Computed values

According to r2SCAN+rVV10, Ni adatom on free-standing DV-graphene with 4 rim C atoms exchanged for O (as adsorbed) (remark: the spin state depends on the k-mesh) has a Hirshfeld spin moment of Ni of 0.91 Bohr magnetons and a total spin moment M_tot of 1 Bohr magnetons.
According to r2SCAN+rVV10, isolated Ni atom on defective free-standing ML 1T-TiS2 (one V_S, upper S sublayer) (adsorbed from below) (remark: the spin state depends on the k-mesh) has a Hirshfeld spin moment of Ni of 0.01 Bohr magnetons and a total spin moment M_tot of 1.08 Bohr magnetons.